Computed values

Calculations on MnGa2O4 (Fd-3m) (-3% uniaxial strain along [110]) with MACE-MPA-0+D3(BJ) (machine-learned potential) yield an average volume per atom of 11.0 Å³ per atom.